Formula  Symmetry  Theory  Formation energy [eV per atom]
Ga2 La1 Y3  Pmc21  DFT (r2SCAN)  -0.51
Al1 Ni3 O6  P-3m1  r2SCAN+U  -1.52
Cs2 Ni2 S4 U1  C2/m  DFT (r2SCAN)  -1.26
Ba8 In2 Rh1  C2/m  DFT (r2SCAN)  -0.28
Np2SnCl8  C2/m  r2SCAN+rVV10  -2.11
F6 Li2 Pt1  P42/mnm  DFT (r2SCAN)  -2.35
ordered SrRh2Sb1.5As0.5  P-4m2  DFT (r2SCAN)  -0.79
Ce1 O6 Se2  P21/c  DFT (r2SCAN)  -1.78
Br3 N1 Sm1 Y1  C2/m  r2SCAN+rVV10  -2.13
Ir1 Si3 U1  I4mm  DFT (r2SCAN)  -0.69
Ba3 O9 Ti2 V1  C2/m  r2SCAN+U  -3.23
CeErTe3  Cmcm  r2SCAN+rVV10  -1.69
Ru6 Sc5 V1  Cmmm  DFT (r2SCAN)  -0.56
C13H16BNO2  C2/c  r2SCAN+rVV10  -0.21
Sc2 Te6 Tl3 U1  C2/m  r2SCAN+rVV10  -0.99
K2 S6 U1 Y2  C2/m  r2SCAN+rVV10  -2.07